| crystal | symmetry | case | functional | remark | net spin magnetisation per cell [μ_B] | maximum atom-resolved spin moment [μ_B] |
|---|---|---|---|---|---|---|
| K2NaI3 | Immm, No. 71 | neutral potassium vacancy (VK), calculated in a cell of 30 atoms | PBEsol | doubtful | 0.344 | 0.031 |
| NiAl2O4 | I41/amd | Ag substituting for Al, 1 in 8 | HSE12s | - | 10 | 1.780 |
| wolframite InTaO4 | P2/c | Co substituting for Ta, 1 in 4 | r²SCAN | - | 2 | 1.060 |
| Ba2UCu2Se5 | C2/m, No. 12 | iodine atom occupying a selenium lattice site (ISe) (site 3 of 3), 1 out of 15 | r²SCAN | - | 7 | 2.391 |